Simulation summary

r2SCAN+rVV10 predicts that CdMgP₄ in #7 has a bulk modulus K of 62 GPa.